Calculated properties

Crystal; Symmetry; Case; measured; Method; Remark; Result
C12H14MnN4O14; P-1, No. 2; at 1.5 GPa; -; rVV10; -; largest spin moment on one atom 3.283 μB
Cd2SnS3; Pmmn, No. 59; cell parameters taken from Pb2SnS3; -; LAK; doubtful: a control may not isolate what it is meant to, or may not be quite as described; computed band gap 0.78 eV
Ca2Nb2SnGe; Cmcm, No. 63; under uniaxial strain of +1% in the [010] direction; -; GGA-PBEsol; -; volume 22.9 Å³ per atom
AgSnGe2Te4; P2/m; +0.75% uniaxial strain along [010]; -; r²SCAN; -; density of states within about 0.2 eV of the Fermi level 0.430 states/eV per atom
Zr2GaB; R-3m, No. 166; (11-20) biaxial strain, ε = +1%; -; HSE; -; "density of states within about 0.2 eV of the Fermi level 0.424 states/eV per atom; mean Fermi velocity 4.941 10⁵ m/s"
PdNiSn4; P4/mmm, No. 123; under uniaxial strain of +1.5% in the [001] direction; -; r²SCAN; -; mean transverse strain -0.452 %
Cs2TlCl5; I4mm, No. 107; under uniaxial strain of -1.5% in the [110] direction; -; LAK; -; "hole mass (harmonic mean over directions) 2.116 m_e; energy relative to the unstrained cell 0.357 meV/atom; uniaxial stress, positive in tension -0.177 GPa"
C14H8S2; P21/c; -; -; r2SCAN+D3(BJ); -; bulk modulus 12 GPa
Mg2Sc2Pt3; R-3m; -1.5% biaxial strain in the (0001) plane; -; GGA-PBEsol; -; "density of states within about 0.2 eV of the Fermi level 0.520 states/eV per atom; energy relative to the unstrained cell 5.454 meV/atom; mean in-plane stress, positive in tension -3.227 GPa"
C3H3BrN2O3; P2_1/m, No. 11; -; -; HSE06+D3; -; volume 12.3 Å³ per atom
PbBi2S4; R-3m, No. 166; -; -; GAM; doubtful: it includes the strain energy of another functional's geometry; energy of formation -0.28 eV per atom
Nb5WCo4; P4/mmm, No. 123; cell parameters taken from Nb5WMo4; -; GGA-PBEsol; -; "mean distance to the nearest neighbour 2.762 Å; mean distance from the Co site to its 8 nearest neighbours 2.761 Å"
B2 MnPd; Pm-3m; -1% biaxial strain in the (111) plane; unstrained MnPd (P4/mmm): band gap = 0 eV (metallic, no gap); HSE; not the ground state; computed band gap 0.00 eV
MoTlOCl4; C2, No. 5; under uniaxial strain of +2% in the [001] direction; -; r2SCAN+rVV10; -; "lattice constant a 11.76 Å; lattice constant b 4.003 Å; lattice constant c 7.489 Å; density 4.606 g/cm³; mean distance to the nearest neighbour 2.293 Å; shortest distance from O to its first shell of neighbours 1.697 Å"
V3Te4; C2/m, No. 12; +3% shear deformation between [100] and [010]; -; PBEsol+DMFT; -; "largest lasting moment of a d shell in the paramagnet 2.342 μB; largest instantaneous moment of a d shell 2.765 μB"
AgTlO2; R-3m; -; -; SCAN+rVV10; -; "density of states within about 0.2 eV of the Fermi level 0.234 states/eV per atom; mean Fermi velocity 2.193 10⁵ m/s"